Calculated properties

- InGaZnO4 (amorphous, low density, 5.24 g/cm³), Ga atom (with a share of the trapped electrons; neighbours O at 1.91, 1.92 and 1.92 Å; nearest metal Zn at 2.51 Å; 1.6 Å from the defect) at an O vacancy (charge 0; the missing O was bonded to 1 Ga and 3 Zn; nearest metals Ga at 1.6 Å, Zn at 1.7 Å, Zn at 2.5 Å, Zn at 2.6 Å and Zn at 3.7 Å): LAK on r2SCAN geometries (remark: such values missed their lab check; a learned potential made the glass) ⁷¹Ga C_Q -25.7 MHz, quadrupole asymmetry parameter η 0.56